BaPrAlO$_4$ (space group Cmcm, no. 63) / MACE-MPA-0 (machine-learned potential) / highest zone-centre vibration of the computed cell: 680.0 cm⁻¹ / energy relative to the I4mm order: 25.42 meV/atom
Rb$_2$CsNbO$_4$ (space group Ama2, no. 40) / MACE-MPA-0 (machine-learned potential) / highest zone-centre vibration of the computed cell: 749.8 cm⁻¹ / energy relative to the I-42m order: 16.18 meV/atom
MgPd$_2$Si$_2$ (space group Cmcm, no. 63) / MACE-MPA-0 (machine-learned potential) / highest zone-centre vibration of the computed cell: 346.0 cm⁻¹
Ag$_2$ZnAsSeS$_3$ (space group Cm, no. 8), Cm order with 50% unlike pairs / PET-OMAD-S (machine-learned potential) / highest zone-centre vibration of the computed cell: 357.4 cm⁻¹ / energy relative to the P1 order: -8.747 meV/atom
MoSbF$_6$ (space group P3, no. 143) / PET-OMat-S (machine-learned potential) (remark: not the ground state) / highest zone-centre vibration of the computed cell: 572.9 cm⁻¹ / energy relative to the R-3 order: -1.162 meV/atom
Ag$_2$InAsS$_4$ (space group Aem2, no. 39) / PET-MAD-S 1.6 (machine-learned potential) / highest zone-centre vibration of the computed cell: 368.1 cm⁻¹
LaNaK2F6 (space group P4/mcc, tetragonal) / PET-MAD-S 1.6 (machine-learned potential) / highest zone-centre vibration of the computed cell: 512.7 cm⁻¹ / energy relative to the I4/m order: 54.10 meV/atom
Cs$_2$BaCdAs$_2$ (space group I4mm, no. 107) / SevenNet-0 (machine-learned potential) (remark: doubtful: it relaxed to a cell whose proportions differ from the given one's by over 8%) / highest zone-centre vibration of the computed cell: 148.1 cm⁻¹ / energy relative to the P-4m2 order: 5.512 meV/atom
Y2NiO4 (space group I4/mmm) / PET-OMat-S (machine-learned potential) / highest zone-centre vibration of the computed cell: 799.9 cm⁻¹
Ag2HgGeS2Te2 (space group Aem2) / PET-OMat-S (machine-learned potential) / highest zone-centre vibration of the computed cell: 335.5 cm⁻¹ / energy relative to the Fmm2 order: -3.184 meV/atom
NiTiO3 (space group R32), R32 order with 88% unlike pairs / PET-OMat-S (machine-learned potential) (remark: not the ground state) / highest zone-centre vibration of the computed cell: 758.2 cm⁻¹ / energy relative to the R-3 order with 25% unlike pairs: 52.62 meV/atom
PtPdSb$_4$ (space group Fd$\bar{3}$m, no. 227) / PET-MAD-S 1.6 (machine-learned potential) / highest zone-centre vibration of the computed cell: 131.0 cm⁻¹ / energy relative to the P4/mmm order: -0.200 meV/atom